SrCaGe [Pnma] (temperature: 900, doping: 20) was studied in DFT-r2SCAN, where its electron m*_cond at n = 10²⁰ cm⁻³ and 900 K equals 0.49 m₀, its complexity factor N_v*K* at an electron doping level of 10²⁰ cm⁻³ and T = 900 K equals 1.4, its n-type PF_max (best axis, 900 K, τ = 10 fs) equals 46.9 μW/(cm K²), its transport effective mass of holes for p = 10²⁰ cm⁻³ at 900 K equals 1.64 m₀, its p-type Fermi surface complexity factor N_v*K* at 10²⁰ cm⁻³ and 900 K equals 1.3 and its (S²σ)_max for hole doping along the highest-PF axis (CRTA, τ = 10 fs, T = 900 K) equals 54.5 μW/(cm K²).